According to PBEsol, B1 CdS (biaxial ε∥ = +1%, (110) plane) (remark: doubtful: the gap is so narrow that the bands may be crossed or inverted) has a calculated direct band gap of 1.643 eV. Experiment gives unstrained CdS (P63mc) a band gap of 2.5 eV (298 K).

At the HSE06 level, orthorhombic PtSi in Pnma (+2% uniaxial strain along [001], other dimensions held) shows a calculated bandgap of 0.00 eV. Experiment gives unstrained PtSi (B31, Pnma) a band gap of 0 eV (a metal, no gap).

At the HSE06+D3(BJ) level, PtPdTe₃S in P3m1 shows a cell volume per atom of 21.1 A^3/atom.

At the PET-OMat-S (machine-learned potential) level, In₄PNSb₂ in Amm2 shows a cell volume per atom of 28.0 A^3/atom.

At the PBEsol level, Sr₄NiPtCu₂P₄ in Imm2 (biaxial ε∥ = -2%, (001) plane) shows a cell volume per atom of 19.7 A^3/atom.

At the LDA level, LiNbO2 in P63/mmc shows a calculated bandgap of 1.68 eV.

According to rVV10, Sc2H2FBr3 in P3m1 (remark: without LO-TO splitting) has a maximum zone-center phonon frequency (no LO-TO splitting) of 1200 cm-1.

At the HSE06 level, CaInSeS in R3m shows a Debye temperature from elastic wave velocities of 264.9 K.

According to PBEsol, KYSe₂ in R3m has a cell volume per atom of 28.4 A^3/atom.

According to PBEsol, Pb₆Se₄S in C2 has a cell volume per atom of 28.9 A^3/atom.

According to PBEsol, Sr3AlPO3 in P63/mmc has a formation energy per atom of -2.24 eV per atom.

At the PET-OMAD-S (machine-learned potential) level, Ga5AsSb4 in R3m shows a lowest optical phonon frequency at Γ (imaginary shown as negative) of 31.67 cm-1.

At the B1WC level, YHgO₆I in P312 (cell parameters taken from AcHgO₆I) shows a calculated bandgap of 2.34 eV.

According to PBEsol, Li3TaO4 in I-42m has a lowest optical phonon frequency at Γ (imaginary shown as negative) of 241.2 cm-1, a mean high-frequency relative permittivity of 3.128, a static refractive index n(0) averaged over directions of 1.769 and a ne − no of -0.014.

According to LDA, MgAg₂Al₂ in C2/m has a cell volume per atom of 16.7 A^3/atom.

At the RPA@r²SCAN level, RuPt in P-3m1 shows a formation energy per atom of -0.02 eV per atom.